{"formula": "SmZn2Ge2", "sg": "I4/mmm", "xc": "PBEsol, quasi-harmonic to first order", "average linear thermal expansion coefficient at 300 K (PBEsol) [ppm/K]": 17.2, "average αL (PBEsol, 300–1000 K) [ppm/K]": 17.7, "Grüneisen γ (PBEsol, 300 K)": 1.98, "isochoric thermal pressure coefficient at 300 K calculated with the PBEsol functional [MPa/K]": 4.31}
{"formula": "La3GaO", "sg": "Pm-3m", "xc": "PBEsol, quasi-harmonic to first order", "average linear thermal expansion coefficient at 300 K (PBEsol) [ppm/K]": 10.3, "average αL (PBEsol, 300–1000 K) [ppm/K]": 11.0, "Grüneisen γ (PBEsol, 300 K)": 1.38, "isochoric thermal pressure coefficient at 300 K calculated with the PBEsol functional [MPa/K]": 2.27}
{"formula": "LaRuSi3", "sg": "I4mm", "xc": "PBEsol, quasi-harmonic to first order", "average linear thermal expansion coefficient at 300 K (PBEsol) [ppm/K]": 8.5, "average αL (PBEsol, 300–1000 K) [ppm/K]": 9.3, "Grüneisen γ (PBEsol, 300 K)": 1.49, "isochoric thermal pressure coefficient at 300 K calculated with the PBEsol functional [MPa/K]": 3.15}
{"formula": "NbMo3", "sg": "Fm-3m", "xc": "PBEsol, quasi-harmonic to first order", "average linear thermal expansion coefficient at 300 K (PBEsol) [ppm/K]": 5.1, "average αL (PBEsol, 300–1000 K) [ppm/K]": 5.4, "Grüneisen γ (PBEsol, 300 K)": 1.57}
{"formula": "YZn2", "sg": "Imma", "xc": "PBEsol, quasi-harmonic to first order", "average linear thermal expansion coefficient at 300 K (PBEsol) [ppm/K]": 15.3, "average αL (PBEsol, 300–1000 K) [ppm/K]": 15.8, "Grüneisen γ (PBEsol, 300 K)": 1.59, "isochoric thermal pressure coefficient at 300 K calculated with the PBEsol functional [MPa/K]": 3.37}
{"formula": "CsBaOs4P4", "sg": "P4/mmm", "xc": "PBEsol, quasi-harmonic to first order", "average linear thermal expansion coefficient at 300 K (PBEsol) [ppm/K]": 10.3, "average αL (PBEsol, 300–1000 K) [ppm/K]": 10.8, "Grüneisen γ (PBEsol, 300 K)": 1.10}
{"formula": "MoAsP", "sg": "Cmc21", "xc": "PBEsol, quasi-harmonic to first order", "average linear thermal expansion coefficient at 300 K (PBEsol) [ppm/K]": 6.3, "average αL (PBEsol, 300–1000 K) [ppm/K]": 7.0, "Grüneisen γ (PBEsol, 300 K)": 1.38}
{"formula": "Sm3SnC", "sg": "Pm-3m", "xc": "PBEsol, quasi-harmonic to first order", "average linear thermal expansion coefficient at 300 K (PBEsol) [ppm/K]": 7.7, "average αL (PBEsol, 300–1000 K) [ppm/K]": 8.2, "Grüneisen γ (PBEsol, 300 K)": 1.17}
{"formula": "HoCuAgIn", "sg": "P4/nmm", "xc": "PBEsol, quasi-harmonic to first order", "average linear thermal expansion coefficient at 300 K (PBEsol) [ppm/K]": 16.4, "average αL (PBEsol, 300–1000 K) [ppm/K]": 16.8, "Grüneisen γ (PBEsol, 300 K)": 2.13, "isochoric thermal pressure coefficient at 300 K calculated with the PBEsol functional [MPa/K]": 4.66}
{"formula": "ordered Ba0.875Sr0.125", "sg": "Im-3m", "xc": "PBEsol, quasi-harmonic to first order", "average linear thermal expansion coefficient at 300 K (PBEsol) [ppm/K]": 19.3, "Grüneisen γ (PBEsol, 300 K)": 0.74, "isochoric thermal pressure coefficient at 300 K calculated with the PBEsol functional [MPa/K]": 0.55}
{"formula": "tetragonal LaC2", "sg": "I4/mmm", "xc": "PBEsol, quasi-harmonic to first order", "average linear thermal expansion coefficient at 300 K (PBEsol) [ppm/K]": 9.3, "average αL (PBEsol, 300–1000 K) [ppm/K]": 10.2, "Grüneisen γ (PBEsol, 300 K)": 1.35}
{"formula": "Rb2Sr(TeO3)2", "sg": "R-3", "xc": "PBEsol, quasi-harmonic to first order", "average linear thermal expansion coefficient at 300 K (PBEsol) [ppm/K]": 26.6, "Grüneisen γ (PBEsol, 300 K)": 1.50, "isochoric thermal pressure coefficient at 300 K calculated with the PBEsol functional [MPa/K]": 2.59}
{"formula": "DyRhBi", "sg": "Pnma", "xc": "PBEsol, quasi-harmonic to first order", "average linear thermal expansion coefficient at 300 K (PBEsol) [ppm/K]": 11.9, "average αL (PBEsol, 300–1000 K) [ppm/K]": 12.1, "Grüneisen γ (PBEsol, 300 K)": 1.99, "isochoric thermal pressure coefficient at 300 K calculated with the PBEsol functional [MPa/K]": 3.75}
{"formula": "CuPt-ordered InSb0.5As0.5", "sg": "R3m", "xc": "PBEsol, quasi-harmonic to first order", "average linear thermal expansion coefficient at 300 K (PBEsol) [ppm/K]": 5.4, "average αL (PBEsol, 300–1000 K) [ppm/K]": 5.8, "Grüneisen γ (PBEsol, 300 K)": 0.61}
{"formula": "ThRu4Sb12", "sg": "Im-3", "xc": "PBEsol, quasi-harmonic to first order", "average linear thermal expansion coefficient at 300 K (PBEsol) [ppm/K]": 8.7, "average αL (PBEsol, 300–1000 K) [ppm/K]": 9.0, "Grüneisen γ (PBEsol, 300 K)": 1.67, "isochoric thermal pressure coefficient at 300 K calculated with the PBEsol functional [MPa/K]": 2.83}
{"formula": "K4P3", "sg": "Cmcm", "xc": "PBEsol, quasi-harmonic to first order", "average linear thermal expansion coefficient at 300 K (PBEsol) [ppm/K]": 24.7, "Grüneisen γ (PBEsol, 300 K)": 0.96, "isochoric thermal pressure coefficient at 300 K calculated with the PBEsol functional [MPa/K]": 1.28}